We ran HSE06+D3 on monoclinic scandium indium sulfide ScInS3 in P2_1/m (-0.75% uniaxial strain along [010]) and found that its computed minimum vertical band gap is 2.965 eV, its E_strain is 0.423 meV/atom and its uniaxial stress (tension positive) is -0.648 GPa. When orthorhombic rubidium silver oxide RbAgO2 in Pmmm is calculated with HSE06, the computed minimum vertical band gap is 2.855 eV. We ran HSEsol on tetragonal VRh2Ir intermetallic in P4/mmm and found that its average DOS within approximately ±0.2 eV of the Fermi level is 0.360 states/eV per atom and its mean Fermi velocity ⟨v_F⟩ is 6.561 10⁵ m/s. When gamma′-GaSe in R-3m (at 2 GPa) is calculated with HSE06+D3, the computed minimum vertical band gap is 1.726 eV. In experiments on GaSe (mixed γ-ε) at ambient pressure, the smallest direct gap is 2.13 eV (single crystal, 1.5 K, at zone centre, mixed γ-ε stacking, exciton series fit). We ran PET-OMAD-S (machine-learned potential) on KNaIn2IBr3 in Pm and found that its shear sound speed (polycrystalline) is 1.263 km/s and its Θ_D (elastic) is 129.9 K. When trigonal SbB3P2As2 in P3m1 (on the lattice of AlB3P2As2) is calculated with r2SCAN, the mean nearest-neighbor separation is 2.027 Å and the mean Sb-site bond distance (CN = 4) is 2.587 Å. We ran PET-MAD-S 1.6+D3(BJ) (machine-learned potential) on rhombohedral CdAt2 in R-3m (at 1 GPa) and found that its V/N is 35.9 Å^3/atom. We ran LDA on Al4AsN3 in P3m1 and found that its average DOS within approximately ±0.2 eV of the Fermi level is 0.164 states/eV per atom. When hexagonal Y5Mg intermetallic in P-6m2 (on the lattice of Ca5Mg) is calculated with PBEsol, the out-of-plane (c-axis) ρλ product is 25.96 10⁻¹⁶ Ω m². When beta-MoB in Cmcm (+0.5% biaxial strain in the (010) plane) is calculated with HSE06, the softest optical mode frequency at q = 0 (negative if unstable) is 203.1 cm⁻¹. When CsLi2BiBr6 in R-3 (+1% biaxial strain in the (10-10) plane, other dimensions held) is calculated with r2SCAN, the softest optical mode frequency at q = 0 (negative if unstable) is 29.38 cm⁻¹, the direction-averaged optical dielectric constant is 2.988 and the direction-averaged n(0) is 1.729. When cubic SrAg2In intermetallic in F-43m is calculated with vdW-DF3-opt2 (remark: without LO-TO splitting), the top zone-centre optical mode is 154 cm⁻¹.